DFT results

amorphous mixed oxide of indium, gallium and zinc in the atomic proportions 4:1:1, O atom (bonded to 3 In; to 4 In without the defect; 1.87 Å from the defect) at an O vacancy (charge +2; the missing O was bonded to 2 In and 1 Ga; nearest metals In at 2.1 Å, In at 2.2 Å, Ga at 2.2 Å, In at 3.2 Å and In at 3.9 Å)
functional: r2SCAN
remark: not checked against measurements; a learned potential made the glass; without the cell's charged background, about 0.2 eV higher per unit of positive charge; with the core hole its sign may differ
initial-state ΔBE(O 1s) vs. the O mean in the defect-free film: 0.15 eV
change in the atom's initial-state O 1s binding energy on introducing the defect: 0.41 eV

the reaction CH3O* → HCHO* + H* on Ru(10-15)
functional: rev-vdW-DF2
remark: not checked against measurements
reaction energy at infinite separation of the adsorbed species: -0.09 eV

gas-phase ion-pair formation e⁻ + SeMe(SMe) → Se(SMe)⁻ + CH3⁺ + e⁻
functional: B2GP-PLYP-D3(BJ)//ωB97X-D3(BJ)
remark: not checked against measurements
thermodynamic threshold energy at 0 K: 10.22 eV

InGaZnO$_{4}$ (P2/m), Li$_\text{Zn}$–Li$_\text{Zn}$ center, ordered cation sublattice, most stable configuration taken separately for each charge state
functional: DD-r²SCAN
remark: the pair may not be bound; not checked against measurements
lowest eigenvalue of the elastic dipole tensor in charge state -2, with the Fermi level at the VBM (positive for lattice expansion): -12.0 eV
second-largest principal value of the elastic dipole tensor P$_{ij}$ at q = -2 with the Fermi level at the valence band edge (positive sign for expansion): -3.1 eV
maximum eigenvalue of the elastic dipole tensor P$_{ij}$ for q = -2 and E$_{F}$ = E$_{VBM}$ (positive = expansive): -0.7 eV

Pbcn Hf$_{0.5}$Zr$_{0.5}$O$_{2}$ (010) slab in vacuum (2 cation layers), indexed with a = 4.9 Å, b = 5.7 Å, c = 5.2 Å, alternating Hf/Zr layers, no adsorbates
functional: one-shot HSE06 on r²SCAN+rVV10 orbitals and geometries
remark: not checked against measurements; it may have no barrier to the lower form; only metastable; the k-mesh can miss a band edge
IP (surface with the higher vacuum level): 6.13 eV
ionisation energy on the lower-vacuum-level side: 5.85 eV
depth of the conduction band minimum below the higher of the two surface vacuum levels: 1.49 eV
E$_{vac}$ − E$_{CBM}$ on the side where the vacuum level is lower: 1.21 eV
calculated band gap E$_{g}$ (counting any surface states): 4.64 eV

Mo$_{3}$Si (Pm$\bar{3}$n), substitutional Si on the Mo sublattice paired with a single Mo vacancy
functional: r2SCAN
remark: this method missed its lab check on diffusion in compounds
effective defect formation energy in the stoichiometric compound at 300 °C: 3.78 eV

amorphous MoO3 with 4.1 OH per nm² (a model of molybdenum's native oxide), reaction O-H* + MoCl5 → O-MoCl4* + HCl at a full inhibitor layer of aniline (bound by aniline + OH* → C6H6N* + H2O; 2.7 per nm²), 1.46 nm² cell, gas at 10 Pa
functional: transition-state theory on r²SCAN+rVV10
remark: not checked against measurements; a higher saddle may lie on the way; a structure isn't fully relaxed; from a constrained structure, not a true saddle; one patch of a glass that a learned potential made; with estimated vibrations
log10 of the net rate per site in s⁻¹ at 250 °C, for this reaction in the absence of competing ones: 3.8
log10 of the net rate per site in s⁻¹ at 400 °C, for this reaction in the absence of competing ones: 3.0
log10 of the net rate per site in s⁻¹ at 550 °C, for this reaction in the absence of competing ones: 2.4

monoclinic ZrO$_{2}$ (P2$_{1}$/c), Va$_\text{Zr}$ defect, M$_{tot}$ = 1 μ_B at q = -1, M$_{tot}$ = 0 μ_B at q = -2, metastable state at q = -1
functional: HISS
remark: one charge is never the lowest (negative U); the host also self-traps holes; such values missed their lab check
luminescence band width at 0 K for capture of a hole by the defect with charge -2: 0.60 eV

wurtzite Al$_{0.67}$Sc$_{0.33}$N(0001) thin-film capacitor with its top and bottom Pt(111) electrodes shorted together, 8 cation planes thick, ordered alloy with zigzag chains of the rarer cation, fcc Pt strained to fit the film, abrupt single-domain model, with 1/3 N removed and 1/3 O added for each outermost cation at its top interface, polarized toward the top interface, at the interface that the polarization points away from
functional: r²SCAN+rVV10
remark: not checked against measurements
number of contacts from film Al to electrode Pt, normalized by interface area: 21.7 per nm²
smallest interatomic separation between film-side Al and electrode-side Pt: 3.01 Å
average Al(film)–Pt(electrode) contact distance: 3.04 Å

CdTe (F-43m), Ca on Cd's site at the coherent twin boundary on (111), a rotation twin, charge 0
functional: r2SCAN
remark: not checked against measurements
E$_{seg}$ at the site nearest the fault plane, negative for binding: -0.019 eV
segregation energy at the lowest-energy site near the fault (negative = bound): -0.023 eV
change in fault energy per 1% of sites, estimated for a dilute random solid solution: -0.3 mJ/m²

non-crystalline SiO$_{2}$ with 4.1 surface OH groups per square nanometer, reaction O-H* + Ru(EtCp)2 → O-Ru(EtCp)* + EtCpH (Ru(EtCp)2 = bis(ethylcyclopentadienyl)ruthenium) at a full inhibitor layer of CF3COOH (bound by CF3COOH + OH* → C2O2F3* + H2O; 3.4 per nm²), A = 1.45 nm² per cell
functional: optB88-vdW//r²SCAN+rVV10
remark: not checked against measurements; one patch of a glass that a learned potential made; the separated products may be too high; the slab has a lower form
overall reaction energy, separated reactants to separated products: 1.99 eV

the reaction Ta(NH)Cl4* → TaCl4* + NH* on N-terminated ε-TaN(10-11)
functional: harmonic transition-state theory on optB88-vdW//rev-vdW-DF2
remark: the same calculation in rev-vdW-DF2 missed its lab check on barriers; the barrier may be far too high, as the path may not begin at the reactant's lowest pose
log10 of the reverse rate constant in s⁻¹ at 300 °C, per site at unit coverages: -5.3

tetragonal (P42/nmc) Hf0.5Zr0.5O2 with Lu on 12.5% of the cation sites and compensating vacancies on 3.12% of the O sites, stress-free, one quasi-random Hf14Zr14Lu4O62 cell
functional: PBEsol
remark: not checked against measurements; the tetragonal cell is distorted, and is tetragonal only on average
mean optical dielectric constant: 5.24

gas-phase reaction SiH3(NsBu2) → SiH2(NsBu2) + H
functional: a collision-limit estimate on ωB97M-V//PBE0-D3(BJ)
remark: not checked against measurements
log10 of an upper bound on the high-pressure rate constant in s⁻¹ at 200 °C: -24.6
log10 of an upper bound on the high-pressure rate constant in s⁻¹ at 300 °C: -17.4
log10 of an upper bound on the high-pressure rate constant in s⁻¹ at 400 °C: -12.3

H-covered Si(001)-2×1, strained by −1.5% in its plane, reaction Si2H6(g) + H* → SiH3* + SiH4(g) (exchange with a surface group; the molecule's Si atom gives one of its own H atoms to the leaving group, and takes the surface's) at a surface Si atom, 2.29 nm² cell
functional: transition-state theory on rev-vdW-DF2//r²SCAN+rVV10
remark: not checked against measurements
log10 of the rate constant in s⁻¹ from the adsorbed state at 800 °C: 4.7

clean wurtzite ZnO(10$\bar{1}$0) surface, ligand transfer O* + BBr3 → O-BBr2* + Br*, which hands Br to a top Zn atom (originally bonded to 3 O), surface area of 1.34 nm² per cell
functional: ωB97M-V//r²SCAN+rVV10
remark: not checked against measurements
E(product) − E(separated reactants): -3.57 eV

monoclinic Ga$_{2}$O$_{3}$, Va$_\text{O}$ defect, 3-fold Ga-coordinated O site, mean distance 1.87 Å, total magnetic moment 1 μB for q = +1 and 0 μB for q = 0, metastable configuration for q = +1
functional: HSE06
remark: one charge is never the lowest (negative U); the host also self-traps holes; such values missed their lab check
luminescence band width at 0 K for capture of a hole by the defect with charge 0: 0.50 eV

CH$_{3}$CCCCH$_{3}$/Mo(110)
functional: RPBE//rev-vdW-DF2
remark: the same calculation in rev-vdW-DF2 missed its lab check
ΔE$_{f}$ [CH$_{4}$(g)/H$_{2}$(g) reference]: 4.63 eV

6.25 cat.% Y + 3.12 cat.% Ti co-doped tetragonal Hf$_{0.5}$Zr$_{0.5}$O$_{2}$ (P42/nmc) with compensating O vacancies on 1.56% of O sites, fully relaxed, single Zr$_{15}$Hf$_{14}$Y$_{2}$TiO$_{63}$ SQS
functional: PBEsol
remark: not checked against measurements
mean optical dielectric constant: 5.35

tetragonal Cr$_{2}$B, at the r2SCAN equilibrium geometry
functional: HSE06 + Boltzmann transport with a constant mean free path
remark: not checked against measurements; the lattice has imaginary phonons at 295 K in one or more functionals
transverse orbital magnetoresistance Δρ/ρ at Bλ = 100 T nm (averaged over three axes): 2.0 %
transverse orbital magnetoresistance Δρ/ρ at Bλ = 1000 T nm (averaged over three axes): 40 %
orbital Δρ/ρ (B ∥ I, three-axis average, Bℓ = 100 T nm): 1.0 %
orbital Δρ/ρ (B ∥ I, three-axis average, Bℓ = 1000 T nm): 16 %

an isolated pair of neutral Rh and Ag atoms, lowest electronic state found, relative to the separate atoms
functional: scalar-relativistic r²SCAN
remark: not checked against measurements
interaction energy at a separation of 0.35 Å: 8365.2 eV
interaction energy at a separation of 0.4 Å: 5731.4 eV
interaction energy at a separation of 0.45 Å: 4096.2 eV
interaction energy at a separation of 0.5 Å: 3027.1 eV
interaction energy at a separation of 0.6 Å: 1728.0 eV
interaction energy at a separation of 0.7 Å: 993.0 eV

BH$_{2}$ on acac-precovered Rh(111) (1.3 acac/nm²), 1.57 nm² cell, acac: acetylacetonate
functional: rev-vdW-DF2
remark: a bond is so stretched that an adsorbate may be little more than its pieces
net charge of the adsorbed species by Bader analysis: 0.12 e
Δφ on adsorption: 0.00 eV
largest harmonic frequency of the adsorbed species: 2499 cm-1

AlN (P6$_{3}$mc), PKA on the Al sublattice, wurtzite structure, bonded to 4 N, 192-atom cell at 0 K, kicked along [0.78 0.11 -0.89 -1], 52° from pointing at a bonded neighbour, on a line that passes 1.0 Å from the Al atom 4.2 Å ahead, one trajectory after a recoil of 42.8 eV
functional: PBEsol on r²SCAN geometries
remark: not checked against measurements
excess potential energy ΔE$_{pot}$ over the pristine lattice at the trajectory's highest-energy snapshot: 30.52 eV

reaction Ti(N(CH3)2)3Cp(g) + Al(C2H5)3(g) → TiAl(s) + 7 C2H4(g) + 3 HCN(g) + 7/2 H2(g)
functional: RPBE//rev-vdW-DF2
remark: this method missed its lab check, putting depositions too far uphill
reaction energy from total electronic energies: 8.99 eV
reaction free energy at 200 °C with each gas at 1 bar: -0.29 eV
reaction free energy at 300 °C with each gas at 1 bar: -1.94 eV
reaction free energy at 400 °C with each gas at 1 bar: -3.59 eV

reaction Ti(N(CH3)2)4(g) + 2 SiHCl3(g) → TiSi2(s) + 4 CH3NCH2(g) + 6 HCl(g)
functional: r²SCAN+rVV10//rev-vdW-DF2
remark: this method missed its lab check, putting depositions too far uphill
reaction energy from total electronic energies: 10.32 eV
reaction free energy at 200 °C with each gas at 1 bar: 4.94 eV
reaction free energy at 300 °C with each gas at 1 bar: 3.96 eV
reaction free energy at 400 °C with each gas at 1 bar: 2.99 eV

polar orthorhombic Hf$_{0.5}$Zr$_{0.5}$O$_{2}$ (space group 29) with a cation-site Ge fraction of 6.25%, (001) film, equibiaxial strain 0%, one SQS realization, cell contents Hf$_{15}$Zr$_{15}$Ge$_{2}$O$_{64}$
functional: HSE06 on r²SCAN+rVV10 geometries
remark: not checked against measurements
calculated band gap E$_{g}$ (counting any defect levels): 5.55 eV

one added water molecule (whole or as two hydroxyls) in amorphous In-Ga oxide (In:Ga = 1:1), at a site beside a void where it rests at charge 0 as two hydroxyls, with O bonded to In at 2.16 Å, In at 2.31 Å, In at 2.50 Å, and O bonded to Ga at 1.95 Å, In at 2.35 Å, In at 2.38 Å, Fermi level at the conduction band minimum, against water vapour
functional: r2SCAN
remark: a learned potential made the glass; not checked against measurements, and a related check on crystals missed; without dispersion; one site in one model
E$_{form}$, charge state 0: -1.03 eV

shorted KNbO$_{3}$-based FeCAP (P4mm phase, (001) orientation) with Au(001) electrodes, 17 cation planes thick, ending in KO, fcc Au strained to fit the film, abrupt single-domain model
functional: TASK on r²SCAN+rVV10 geometries
remark: the same calculation in r2SCAN+rVV10 missed its lab check; a band edge is near the Fermi level in r2SCAN+rVV10, so carriers may spill into the film; includes any change in the interface's bonding
change in electron barrier height on polarisation reversal (pointing away from the electrode minus towards it): 0.45 eV

Bi at the coincidence interface of Cu(111) with N-terminated WC-type TaN(0001), substituting on the most compressed Cu site, one solute atom per 0.66 nm², matched at 4:3 surface cells, rotated by 30°, TaN strained by -0.6% and -0.6%
functional: r2SCAN
remark: not checked against measurements; an idealized interface, with no sites tried inside the TaN
energy change on moving the solute from a substitutional site in bulk Cu to the segregation site: 0.67 eV

amorphous mixed oxide of indium, gallium and zinc in the atomic proportions 1:3:6, Ga atom (bonded to 4 O; 3.89 Å from the defect) at an O vacancy (charge +2; the missing O was bonded to 1 Ga and 3 Zn; nearest metals Zn at 2.2 Å, Ga at 2.5 Å, Zn at 2.6 Å, Zn at 2.7 Å and Zn at 3.4 Å)
functional: HSE06 on r²SCAN geometries
remark: such values missed their lab check; a learned potential made the glass
NQCC C_Q for Ga-71: 17.1 MHz

CCN* → C2* + N* step on the Ni-terminated δ-Ni$_{2}$Si(100) slab (axes b < a < c)
functional: rev-vdW-DF2
remark: this method missed its lab check
energy barrier for the surface reaction from the adsorbed initial state: 1.76 eV

clean TiN(100), reaction [C2H3O2]* + WCl5 → Cl* + [C2H3O2]WCl4* at a full inhibitor layer of acetic acid (bound by AcOH → C2H3O2* + ½ H2; 5.6 per nm²), A = 1.78 nm² per cell
functional: r²SCAN+rVV10
remark: not checked against measurements; an unconfirmed saddle; the adsorbed precursor is ionized, so this holds only at about one per cell
E$_{a}$ from the adsorbed state: 0.74 eV